Simulation summary

Compound; Case; Theory; Remark; Result
gaseous LaOCl⁺; doublet, cation of: chlorooxolanthanum; ωB97X-D3(BJ); -; "Hirshfeld atomic charge of La 1.45 e; Hirshfeld atomic charge of O -0.26 e; Hirshfeld atomic charge of Cl -0.19 e; unpaired spin population on lanthanum from Hirshfeld analysis 0.04; unpaired spin population on oxygen from Hirshfeld analysis 0.94; unpaired spin population on chlorine from Hirshfeld analysis 0.02"
gaseous LaCl2(OMe); name: dichloro(methoxo)lanthanum; ωB97X-D3(BJ); -; "Hirshfeld atomic charge of La 1.02 e; q_Hirshfeld per Cl atom -0.36 e; sum of Hirshfeld atomic charges over the OCH3 ligand -0.30 e"
gaseous LaH3⁻; doublet, anion of: lanthanum trihydride; ωB97X-D3(BJ); -; "Hirshfeld atomic charge of La -0.03 e; q_Hirshfeld per H atom -0.32 e; unpaired spin population on lanthanum from Hirshfeld analysis 0.98; Hirshfeld atomic spin population of each H 0.01"
gaseous LaCl; name: lanthanum monochloride; ωB97X-D3(BJ); a ground state's spin is unsure; "Hirshfeld atomic charge of La 0.31 e; Hirshfeld atomic charge of Cl -0.31 e"